DFT results

According to HSE06, Ga5PAs3Sb (space group R3m) (+2.25% uniaxial strain along [11-20]) has a calculated E$_{g}$ of 0.27 eV. At the HISS level, ordered CoAlSn$_{0.5}$Si$_{0.5}$ (space group No. 74) shows a calculated E$_{g}$ of 0.00 eV.